tetragonal Al₃Ru₂ in I4/mmm, No. 139, fluorine in an interstitial position, lowest-energy site, F coordinated by 3 Al and 1 Ru by r²SCAN → vibrational energy ħω of F in the fixed host (lowest of three modes) 15 meV, vibrational energy ħω of F in the fixed host (middle of three modes) 20 meV, vibrational energy ħω of F in the fixed host (highest of three modes) 72 meV
AuAl2 in Fm-3m, F trapped at a vacancy of Au, F next to 2 Al by r²SCAN → vibrational energy ħω of F in the fixed host (lowest of three modes) 18 meV, vibrational energy ħω of F in the fixed host (middle of three modes) 40 meV, vibrational energy ħω of F in the fixed host (highest of three modes) 46 meV
cubic platinum dialuminide in Fm3̄m, No. 225, fluorine diffusing interstitially, at the highest-energy saddle point for 3D diffusion, F coordinated by 3 Al by r²SCAN → vibrational energy ħω of F in the fixed host (lower of two modes across the path) 22 meV, vibrational energy ħω of F in the fixed host (higher of two modes across the path) 41 meV
cubic scandium trialuminide in Pm3̄m, No. 221, fluorine diffusing interstitially, highest saddle point along the three-dimensional migration path, F adjacent to 3 Al and 2 Sc by r²SCAN → vibrational energy ħω of F in the fixed host (lower of two modes across the path) 37 meV, vibrational energy ħω of F in the fixed host (higher of two modes across the path) 50 meV